Compound; Space group; System; Functional; Remark; Result; experiment
IrRu2; Cmcm, orthorhombic; wavelength: 633, thickness: 10; PBEsol, from the optical spectrum; -; plasma energy of the free electrons 6.80 eV; -
GeRuS; Pmn2_1, orthorhombic; -; r²SCAN+rVV10; -; "shear modulus 111 GPa; Young's modulus 271 GPa"; -
SnCdPd2Ba; P4/nmm, tetragonal; -; r²SCAN; -; magnetic moment 0.00 μB per atom; -
Hf3GaN; Cmcm; spin-orbit: if heavy; Ziman's formula (on r²SCAN's electron-phonon coupling, with PBEsol's spin-orbit correction); -; rise of the phonon-limited resistivity with temperature at 300 K in r2SCAN, with any correction for spin-orbit coupling 0.372 % per K; -
SrLi2SiTe4; I-42m, tetragonal; -; HSE06+D3; -; magnetic moment 0.00 μB per atom; -
AlFe2; P-3m1, trigonal; -; r²SCAN; -; magnetic moment 1.60 μB per atom; -
La3CuO6; P2/m; -; r²SCAN+U; -; "shear modulus 53 GPa; Young's modulus 141 GPa"; -
HgSrBaGe; Imma, orthorhombic; -; r²SCAN; -; formation energy -0.61 eV per atom; -
As2Te2O9; R-3c, rhombohedral; -; r²SCAN; -; magnetic moment 0.00 μB per atom; -
Zr7B2N6; P-3m1; -; r²SCAN; -; "ratio of the second-greatest to the greatest of the three principal plasma energies 1; share of sunlight that a flat surface absorbs 25 %; transmittance of daylight through a film 10 nm thick 59 %; plasmonic quality −ε1/ε2 at 633 nm 2.60; reflectance at 633 nm 81 %; contrast of the reflectance between polarisations at 633 nm 10 points"; -
Ga3Zn5Ba2; Amm2, orthorhombic; spin-orbit: if heavy; r²SCAN with the coupling to phonons; -; Sommerfeld coefficient γ in r2SCAN, with any correction for spin-orbit coupling 14.31 mJ/(mol K²); -
Mg2CaBa2As2F4; I4/mmm, tetragonal; gap: HSE06, wavelength: 193, thickness: 500; r²SCAN with independent particles and HSE06's gap, where absorption reaches 1 per μm; 0.83 eV above the gap; photon energy at which absorption reaches 1 per μm 3.02 eV; -
post-perovskite Al2O3; -; -; r²SCAN0; -; calculated band gap 8.18 eV; Al2O3 (phase not stated): band gap 8.86 eV (perpendicular)
GaNiO3; P-1, triclinic; -; r²SCAN+U; -; calculated least direct gap 0.75 eV; -
γ-WO3; -; temperature: 300; r²SCAN+U; -; lattice thermal conductivity along c at 300 K by the Boltzmann equation in r2SCAN+U 5.43 W/(m K); -
YO; Fm-3m; -; GGA-PBEsol; -; "density 6.47 g/cm³; energy above competing phases 103 meV/atom; states at Fermi level 0.39 per eV per atom"; -
NiCo2As2O8; C2/m, monoclinic; -; r²SCAN+U; -; "largest atomic moment 2.62 μB; magnetisation 0.00 T; lead of parallel spins over the best other order -7 meV per magnetic atom"; -
W5Pd2Si10Bi2; I4/mmm, tetragonal; -; r²SCAN; -; volume 15.5 Å³ per atom; -
Mg4Li2Si2Te; P-3m1, trigonal; -; HSE06+D3; -; calculated band gap 0.84 eV; -
Ti2ScB2N2; P6_3/mmc, hexagonal; -; r²SCAN; -; "shear modulus 211 GPa; Young's modulus 496 GPa"; -
(11-20) SnGaDy surface; P6_3/mmc, hexagonal; -; r²SCAN; -; surface energy 0.55 J/m²; -
HgTl2SiSe4; I-42m, tetragonal; -; HSE; -; calculated band gap 1.32 eV; -
MnF2; Pca2_1, orthorhombic; -; r²SCAN+U, an upper bound; -; "depth of the polar well -4.2 meV per atom; barrier to reversing the polarisation 3.1 meV per atom"; -
(40-41) W3TaC4 surface; P-6m2, hexagonal; -; r²SCAN; -; surface energy 3.42 J/m²; -